Calculated properties

Ba2YNbO6 [Fm-3m], +1% biaxial strain in the (111) plane / rev-vdW-DF2 / energy relative to the unstrained cell: 2.497 meV/atom / mean in-plane stress, positive in tension: 2.574 GPa
MoWRh3Co3 [#115] / SevenNet-0 (machine-learned potential) / shear modulus (Hill average): 44.33 GPa / Young's modulus (Hill average): 124.8 GPa / elastic constant C11: 247.6 GPa / elastic constant C12: 223.4 GPa / elastic constant C13: 202.0 GPa / elastic constant C33: 264.0 GPa